First-principles data

gaseous S(NHMe)(NEtMe), name: (ethylmethylamido)(methylamido)sulfur by B2GP-PLYP-D3(BJ)//ωB97X-D3(BJ) (remark: not checked against measurements; the ion is at best metastable) => adiabatic electron affinity (the anion is in loosely held pieces) -0.52 eV, anion vertical detachment energy (the anion is in loosely held pieces) 2.03 eV
gaseous ZrPh(OMe)2, name: dimethoxo(phenyl)zirconium by ωB97M-V//ωB97X-D3(BJ) (remark: not checked against measurements; a ground state's spin is unsure) => adiabatic electron affinity 0.42 eV
gaseous Cr(CO)5, name: pentacarbonylchromium by B2GP-PLYP-D3(BJ)//ωB97X-D3(BJ) (remark: this method's mean absolute error is over its lab check's limit; spin-contaminated) => adiabatic electron affinity 1.79 eV